r2SCAN gives an O atom (bonded to 3 In and 1 Zn at 2.10 to 2.26 Å) in amorphous phase of In-Ga-Zn-O with 4:1:1 cation stoichiometry (defect-free, quenched sample 3) (remark: such values missed their lab check; a learned potential made the glass) an oxygen-17 quadrupolar coupling C_Q of 2.41 MHz and an asymmetry parameter of the nuclear quadrupole interaction of 0.49.

LAK on r2SCAN geometries predicts that an O atom (bonded to 3 In at 2.05 to 2.18 Å) in amorphous phase of In-Ga-Zn-O with 3:1:2 cation stoichiometry (defect-free, quenched sample 3) (remark: such values missed their lab check; a learned potential made the glass) has an oxygen-17 quadrupolar coupling C_Q of -1.54 MHz.

HSE06 on r2SCAN geometries gives an O atom (bonded to 2 Ga and 1 Zn; 2.65 Å from the defect) at an O vacancy (charge 0; the missing O was bonded to 2 In and 1 Ga; nearest metals Ga at 1.2 Å, In at 1.8 Å, In at 2.6 Å, Ga at 3.3 Å and Zn at 3.6 Å) in amorphous InGaZnO4 of low density (5.53 g/cm³) (remark: such values missed their lab check; a learned potential made the glass) an oxygen-17 quadrupolar coupling C_Q of 5.28 MHz.

LAK on r2SCAN geometries gives an O atom (bonded to 4 In at 2.10 to 2.27 Å) in amorphous In2O3 (defect-free, quenched sample 2) (remark: such values missed their lab check; a learned potential made the glass) an oxygen-17 quadrupolar coupling C_Q of 1.47 MHz.

HSE06 on r2SCAN geometries gives an O atom (bonded to 1 In and 3 Zn at 1.99 to 2.17 Å) in amorphous phase of In-Ga-Zn-O with 2:1:3 cation stoichiometry (defect-free, quenched sample 2) (remark: such values missed their lab check; a learned potential made the glass) an oxygen-17 quadrupolar coupling C_Q of 3.32 MHz.

r2SCAN with semicore states gives an O atom (bonded to 1 In, 1 Ga and 2 Zn at 1.84 to 2.35 Å) in amorphous In-Ga-Zn oxide (In:Ga:Zn = 1:1:4) (defect-free, quenched sample 4) (remark: such values missed their lab check; a learned potential made the glass; the sign means little, as η is near 1) an oxygen-17 quadrupolar coupling C_Q of -2.16 MHz.

LAK on r2SCAN geometries predicts that an O atom (bonded to 3 In and 1 Zn; 3.73 Å from the defect) at an O vacancy holding one H (charge -1; as H on metal; the missing O was bonded to 2 In and 1 Ga; nearest metals In at 1.9 Å, Ga at 2.1 Å, In at 2.3 Å, Zn at 2.7 Å and Zn at 3.2 Å) in amorphous phase of In-Ga-Zn-O with 2:1:1 cation stoichiometry (remark: such values missed their lab check; a learned potential made the glass; it may ionize in a larger cell; metals trap two of the electrons, and in HSE06 such forms are almost never as stable as charge +1) has an oxygen-17 quadrupolar coupling C_Q of -2.12 MHz.

r2SCAN gives an O atom (bonded to 1 Ga and 2 Zn; to 1 Ga and 3 Zn without the defect; 2.98 Å from the defect) at interstitial H (charge -1; as a hydroxyl; nearest metals Ga at 2.3 Å, Zn at 2.4 Å, Ga at 2.7 Å, Ga at 2.8 Å and Zn at 2.9 Å) in a-Ga-Zn-O (cation ratio Ga:Zn = 1:2) (remark: such values missed their lab check; a learned potential made the glass; metals trap two of the electrons, and in HSE06 such forms are almost never as stable as charge +1) an oxygen-17 quadrupolar coupling C_Q of 4.97 MHz and an asymmetry parameter of the nuclear quadrupole interaction of 0.32.

r2SCAN with semicore states predicts that an O atom (bonded to 1 In and 3 Zn at 1.95 to 2.13 Å) in amorphous In-Zn oxide (In:Zn = 1:1) (defect-free, quenched sample 4) (remark: such values missed their lab check; a learned potential made the glass; the sign means little, as η is near 1) has an oxygen-17 quadrupolar coupling C_Q of -2.74 MHz.

LAK on r2SCAN geometries gives an O atom (bonded to 1 In and 3 Zn; 3.16 Å from the defect) at interstitial H (charge -1; as H on metal; nearest metals Zn at 1.7 Å, Zn at 1.9 Å, In at 2.5 Å, Zn at 2.6 Å and Zn at 2.7 Å) in a-In-Zn-O (cation ratio In:Zn = 1:5) (remark: such values missed their lab check; a learned potential made the glass; usually not the lowest form at this charge) an oxygen-17 quadrupolar coupling C_Q of 1.91 MHz.

HSE06 on r2SCAN geometries predicts that an O atom (bonded to 1 In and 2 Ga; 2.83 Å from the defect) at an O vacancy holding one H (charge +1; as H on metal; the missing O was bonded to 2 In and 2 Ga; nearest metals Ga at 2.0 Å, In at 2.1 Å, Ga at 2.3 Å, In at 2.7 Å and Ga at 3.3 Å) in amorphous In-Ga oxide (In:Ga = 3:1) (remark: such values missed their lab check; a learned potential made the glass) has an oxygen-17 quadrupolar coupling C_Q of 5.02 MHz.

r2SCAN with semicore states gives an O atom (bonded to 1 In, 2 Ga and 1 Zn at 1.88 to 2.10 Å) in amorphous phase of In-Ga-Zn-O with 2:2:1 cation stoichiometry (defect-free, quenched sample 7) (remark: such values missed their lab check; a learned potential made the glass) an oxygen-17 quadrupolar coupling C_Q of 3.96 MHz.

LAK on r2SCAN geometries predicts that an O atom (bonded to 4 In; 3.55 Å from the defect) at an O vacancy holding one H (charge -1; as H on metal; the missing O was bonded to 3 In; nearest metals Ga at 1.6 Å, In at 2.1 Å, In at 2.1 Å, In at 2.2 Å and In at 3.9 Å) in amorphous phase of In-Ga-Zn-O with 10:1:1 cation stoichiometry (remark: such values missed their lab check; a learned potential made the glass; it may ionize in a larger cell; metals trap two of the electrons, and in HSE06 such forms are almost never as stable as charge +1) has an oxygen-17 quadrupolar coupling C_Q of 2.26 MHz.

LAK on r2SCAN geometries gives an O atom (bonded to 1 In, 1 Ga and 1 Zn; 3.52 Å from the defect) at an O vacancy holding two H (charge +2; as one H on metal and a hydroxyl; the missing O was bonded to 2 In and 2 Zn; nearest metals In at 2.2 Å, In at 2.6 Å, Zn at 2.7 Å, Zn at 3.0 Å and In at 3.8 Å) in amorphous phase of In-Ga-Zn-O with 2:1:2 cation stoichiometry (remark: such values missed their lab check; a learned potential made the glass; the structure isn't a minimum in HSE06) an oxygen-17 quadrupolar coupling C_Q of 3.86 MHz.

HSE06 on r2SCAN geometries predicts that an O atom (neighbours Zn at 2.06 Å (which has 3 O), Zn at 2.08 Å (4 O), Zn at 2.09 Å (5 O), In at 2.14 Å (5 O); 2.6 Å from the defect) at an O vacancy holding one H (charge +1; as H on metal; the missing O was bonded to 1 In and 3 Zn; nearest metals Zn at 2.0 Å, Zn at 2.0 Å, In at 2.4 Å, Zn at 2.4 Å and Zn at 3.2 Å) in a-In-Zn-O (cation ratio In:Zn = 1:3) (remark: such values missed their lab check; a learned potential made the glass) has an oxygen-17 quadrupolar coupling C_Q of 5.22 MHz and an asymmetry parameter of the nuclear quadrupole interaction of 0.56.

r2SCAN gives an O atom (bonded to 1 Ga and 2 Zn at 1.82 to 1.92 Å) in amorphous phase of In-Ga-Zn-O with 4:2:3 cation stoichiometry (defect-free, quenched sample 3) (remark: such values missed their lab check; a learned potential made the glass; the sign means little, as η is near 1) an oxygen-17 quadrupolar coupling C_Q of -4.66 MHz and an asymmetry parameter of the nuclear quadrupole interaction of 0.94.

HSE06 on r2SCAN geometries predicts that an O atom (bonded to 1 Ga and 3 Zn; 2.72 Å from the defect) at an O vacancy (charge 0; the missing O was bonded to 2 In and 1 Ga; nearest metals Ga at 1.5 Å, In at 1.8 Å, Zn at 3.2 Å, In at 3.3 Å and Zn at 3.4 Å) in amorphous In-Ga-Zn oxide (In:Ga:Zn = 5:1:6) (remark: such values missed their lab check; a learned potential made the glass; includes a lasting rearrangement of the glass) has an oxygen-17 quadrupolar coupling C_Q of 4.25 MHz.

HSE06 on r2SCAN geometries predicts that an O atom (bonded to 3 In and 1 Zn; 2.93 Å from the defect) at an O vacancy (charge 0; the missing O was bonded to 4 In; nearest metals In at 2.1 Å, In at 2.2 Å, In at 2.6 Å, In at 2.7 Å and Zn at 3.3 Å) in a-In-Zn-O (cation ratio In:Zn = 5:1) (remark: such values missed their lab check; a learned potential made the glass; the structure isn't a minimum in HSE06) has an oxygen-17 quadrupolar coupling C_Q of 3.08 MHz.

r2SCAN predicts that an O atom (bonded to 2 Ga and 1 Zn; to 1 In, 2 Ga and 1 Zn without the defect; 3.90 Å from the defect) at interstitial H (charge -1; as a hydroxyl; nearest metals Ga at 2.3 Å, In at 2.5 Å, Ga at 2.6 Å, In at 2.8 Å and Ga at 2.9 Å) in amorphous phase of In-Ga-Zn-O with 1:2:1 cation stoichiometry (remark: such values missed their lab check; a learned potential made the glass; it may ionize in a larger cell; metals trap two of the electrons, and in HSE06 such forms are almost never as stable as charge +1; includes a lasting rearrangement of the glass) has an oxygen-17 quadrupolar coupling C_Q of -3.58 MHz and an asymmetry parameter of the nuclear quadrupole interaction of 0.69.

r2SCAN gives an O atom (bonded to 2 Ga and 1 Zn at 1.83 to 2.00 Å) in amorphous phase of In-Ga-Zn-O with 1:1:2 cation stoichiometry (defect-free, quenched sample 3) (remark: such values missed their lab check; a learned potential made the glass) an oxygen-17 quadrupolar coupling C_Q of 6.02 MHz and an asymmetry parameter of the nuclear quadrupole interaction of 0.28.

LAK on r2SCAN geometries predicts that an O atom (bonded to 2 In and 2 Ga; 3.70 Å from the defect) at an O vacancy (charge +2; the missing O was bonded to 1 In and 2 Ga; nearest metals Ga at 2.1 Å, In at 2.1 Å, Ga at 2.2 Å, Ga at 2.6 Å and Ga at 3.4 Å) in a-In-Ga-O (cation ratio In:Ga = 1:2) (remark: such values missed their lab check; a learned potential made the glass; includes a lasting rearrangement of the glass; the sign means little, as η is near 1) has an oxygen-17 quadrupolar coupling C_Q of -1.47 MHz.

r2SCAN predicts that an O atom (bonded to 4 In at 2.13 to 2.19 Å) in amorphous phase of In-Ga-Zn-O with 3:1:1 cation stoichiometry (defect-free, quenched sample 1) (remark: such values missed their lab check; a learned potential made the glass) has an oxygen-17 quadrupolar coupling C_Q of 2.37 MHz and an asymmetry parameter of the nuclear quadrupole interaction of 0.77.

HSE06 on r2SCAN geometries predicts that an O atom (bonded to 1 In, 1 Ga and 2 Zn; 2.98 Å from the defect) at interstitial H (charge -1; as H on metal; nearest metals Zn at 1.6 Å, Ga at 2.2 Å, Zn at 2.7 Å, Ga at 2.9 Å and In at 3.0 Å) in amorphous phase of In-Ga-Zn-O with 1:3:2 cation stoichiometry (remark: such values missed their lab check; a learned potential made the glass; usually not the lowest form at this charge) has an oxygen-17 quadrupolar coupling C_Q of 3.30 MHz.

HSE06 on r2SCAN geometries predicts that an O atom (bonded to 1 In and 2 Ga; 3.22 Å from the defect) at an O vacancy (charge +2; the missing O was bonded to 2 In and 1 Ga; nearest metals In at 2.2 Å, In at 2.4 Å, Ga at 2.8 Å, Ga at 3.1 Å and Ga at 3.4 Å) in amorphous In-Ga oxide (In:Ga = 1:1) (remark: such values missed their lab check; a learned potential made the glass; includes a lasting rearrangement of the glass) has an oxygen-17 quadrupolar coupling C_Q of 4.74 MHz.